Compound; Space group; Case; Method; Remark; Core-level O 1s binding-energy shift (relative to the same site in the perfect crystal) [eV]; Core-level O 1s binding-energy shift (relative to the mean over O's sites in the perfect crystal) [eV]; Initial-state part of the O 1s shift (relative to the same site in the perfect crystal) [eV]; Final-state (screening) part of the O 1s shift (relative to the same site in the perfect crystal) [eV]
IGZO; P2/m, monoclinic; H–Zn complex (H_i–Zn_Ga), Ga and Zn ordered in rows, charge 0, atom: O with 1 Ga at 1.86 Å and 3 Zn at 1.94 to 2.23 Å, 1.9 Å from the defect; r²SCAN ΔSCF; such values missed their lab check; -0.36; -0.10; -0.35; -0.01